compound & space group & system & method & remark & result \\
\hline
the gas-phase ion-pair formation e⁻ + OsCl → Os⁺ + Cl⁻ + e⁻ & - & - & ωB97M-V//ωB97X-D3(BJ) & not checked against measurements; includes a large, rough spin-orbit shift & thermochemical threshold Eth(0 K) 8.48 eV \\
diamond (C) & - & Pd(C) center, charge state +2, free-carrier scattering neglected & HSE06 (partly with r²SCAN force constants) + T-matrix and Boltzmann transport & the same calculation in r2SCAN missed its lab check on dopants that give free carriers; rough, as it's largely extrapolated to long waves; from a small supercell, whose images affect the defect strongly & lattice thermal conductivity (LTC) with 1 × 10^21 defects/cm^3 at room temperature 138 W/(m K) \\
atomic Cl coadsorbed with a pre-existing Si adlayer (14.5 atoms nm⁻²) on Si-terminated tetragonal WSi₂(112) & - & 1.24 nm² surface supercell & optB88-vdW//rev-vdW-DF2 & the same calculation in rev-vdW-DF2 missed its lab check on clean surfaces; the surface itself rearranges; the search may have missed a lower arrangement of the layer & binding energy to the surface (negative if bound) -3.98 eV; shift in adsorption energy vs. the clean surface (positive if weaker) -0.18 eV \\
clean ruthenium (0001) surface & - & reaction PC4H11O3* + PC4H10O3* → P2C8H19O5* + H2O* at a full inhibitor layer of butylphosphonic acid (bound by BuPO3H2 → PC4H10O3* + ½ H2; 5.7 per nm²), 1.57 nm² surface unit cell & transition-state theory on rev-vdW-DF2//r²SCAN+rVV10 & r2SCAN+rVV10 missed its lab check on layers' densities and losses; a lower path may exist; faster ways of decomposing weren't searched; other bonds change too; the product can fall back, so it assumes a further step that takes 1 s; the products may lie far above their lowest places & log10 of the site-normalized net reaction rate in s⁻¹ at 150 °C, with competing channels neglected -12.3; log10 of the site-normalized net reaction rate in s⁻¹ at 250 °C, with competing channels neglected -9.9; log10 of the site-normalized net reaction rate in s⁻¹ at 350 °C, with competing channels neglected -8.3; log10 of the site-normalized net reaction rate in s⁻¹ at 450 °C, with competing channels neglected -7.1 \\
Lu+Nb co-substituted HfO₂ with the tetragonal P42/nmc structure (cation-site fractions: 12.5% Lu, 12.5% Nb) & - & stress-free, Hf₂₄Lu₄Nb₄O₆₄ SQS supercell, one configuration & DFT-LDA & the same calculation in r2SCAN+rVV10 missed its lab check & ΔE relative to the polar Pca2_1 phase 25.5 meV per formula unit \\
zirconium–iodine neutral-atom pair in isolation & - & energies in the center-of-mass system, collision at zero impact parameter, lowest state found & scalar-relativistic ωB97M-V & not checked against measurements & internuclear separation at closest approach for E = 1000 eV 0.706 Å; internuclear separation at closest approach for E = 3000 eV 0.502 Å \\
β-Si3N4 & P63/m & C on N's site next to P on Si's site, charge +1, spin 1/2, on the N site with 3 Si at a mean 1.73 Å, about Cs symmetry, nucleus: Si with 4 N at 1.72 to 1.78 Å, 4.28 Å from the atom with the most spin, mean of 2 alike & r²SCAN on HSE06 geometries & - & integrated spin magnetization in the atom's Voronoi volume 0.001 electrons \\
amorphous SiO2 & - & one HF molecule, at one cell's bottleneck, in a ring of 10 Si and 10 O atoms, centred 2.52 Å from the nearest atom of the undisturbed glass, closest contact H to O 2.42 Å & rev-vdW-DF2 on r²SCAN+rVV10 geometries & not checked against measurements; a learned potential made the glass; a lower path may be missing & activation energy for permeation, from the gas phase to the top of the easiest path through the glass -0.23 eV; overall diffusion barrier along the optimal minimum-energy path (MEP) through the glass, referenced to the lowest-energy site 0.18 eV \\
atomic Cl adsorbed on hydroxylated monoclinic ZrO2(-111), with 2.3 terminal OH, 2.3 bridging OH and 2.3 H2O per nm² & - & 0.75 adsorbates per nm² & ωB97M-V//r²SCAN+rVV10 & not checked against measurements & ΔE_ads (negative means binding) -1.00 eV; adsorption energy referenced to half a gas-phase Cl₂ molecule 0.25 eV \\
amorphous InGaZnO₄ quenched at 270 K/ps & - & In atom (bonded to 5 O; 2.68 Å from the defect) at interstitial H (charge +1; as a hydroxyl; nearest metals Ga at 2.6 Å, Zn at 2.7 Å, In at 2.7 Å, In at 3.0 Å and In at 3.0 Å) & HSE06 on r²SCAN geometries & such values missed their lab check, which had only other elements; a learned potential made the glass; includes a lasting rearrangement of the glass & QCC C_Q for In-115 163 MHz \\
cubic TiC & Fm3̄m, No. 225 & random substitution of carbon by hydrogen, c = 2.9/100 per lattice site, or 6% relative to C sites only & r²SCAN on PBEsol geometries & - & approximate Ti share of the projected DOS at the Fermi level 83 %; approximate C share of the projected DOS at the Fermi level 17 %; approximate H share of the projected DOS at the Fermi level 0.0 % \\
C₂H₅* fragmentation step giving CH₃* + CH₂* on an Co(0001) slab & - & - & harmonic transition-state theory on optB88-vdW//rev-vdW-DF2 & the same calculation in rev-vdW-DF2 missed its lab check on barriers & log10 of the forward rate constant in s⁻¹ at 200 °C 3.2; log10 of the forward rate constant in s⁻¹ at 300 °C 5.0; log10 of the forward rate constant in s⁻¹ at 400 °C 6.3; log10 of the reverse reaction rate per site in s⁻¹ at unit coverages and 300 °C 4.6 \\